Ru(EtCp)2 adsorbed on hydroxylated monoclinic ZrO2(-111), with 4.5 bridging OH per nm², molecularly adsorbed at 0.75 per nm² / r2SCAN+rVV10 / shortest bond from adsorbate C to surface Zr 2.89 Å / largest change in Ru-C bond length on adsorption 0.016 Å / largest change in C-C bond length on adsorption 0.012 Å